Simulation summary

| Formula | Symmetry | Case | Theory | Remark | Result |
|---|---|---|---|---|---|
| clean AlN(10-10) surface | - | recoil ejection of Al from the surface, kick 25° from the outward normal at a random open azimuth to the Al atom, which has 3 Al-N bonds to the surface and lies 0.21 Å below the highest atom, 0.93 nm² cell at 0 K, one trajectory after a recoil of 15.51 eV | r²SCAN molecular dynamics | - | peak restoring force on Al 4.87 eV/Å; outward normal displacement of Al at peak force 0.90 angstrom; ejection angle from the surface normal as the Al clears the surface 51 °; lateral kinetic energy of the Al atom as it clears the surface 1.69 eV; slab kinetic energy as the Al atom clears the surface 0.97 eV; maximum atomic displacement in the slab as the Al atom clears the surface 0.53 angstrom |
| InAlP2 | P-4m2 | ruthenium interstitial defect (Ru_i), with the pure elements as reservoirs | HSE | a lower state may be missing; a hybrid suits this metal reservoir poorly; not checked against measurements | formation energy E_f of the defect with charge -2 for a Fermi level at the top of the valence band 6.25 eV |